Calculated properties

Within r2SCAN+D3(BJ), CaPbF6 (R-3) is found to have a CBM effective mass of 0.67 m_e.